Computed values

[DFT (r2SCAN)] Li2Ag4P6O18·2H2O (P-1): Ag 4d orbital occupancy per atom = 9.9, DOS-weighted average of E − E_VBM over occupied Ag 4d states = -1.25 eV, H 1s orbital occupancy per atom = 0.3, DOS-weighted average of E − E_VBM over occupied H 1s states = -7.81 eV, P 3p orbital occupancy per atom = 1.1, DOS-weighted average of E − E_VBM over occupied P 3p states = -6.60 eV
[DFT (r2SCAN)] AlC2Ta2Zr (#194): L* value = 75, CIELAB a* (+ red, − green) = 0.00, yellowness (b*) = 2, metric chroma C*_ab = 2